Nitrogen at an interstitial site (N<sub>i</sub>) in ordered InAs<sub>0.25</sub>P<sub>0.75</sub> (P-43m, no. 215) (ordered phase of the alloy) was studied in HSE06 hybrid DFT, where its nearest-neighbour N–P distance, charge state 0 equals 1.62 Å.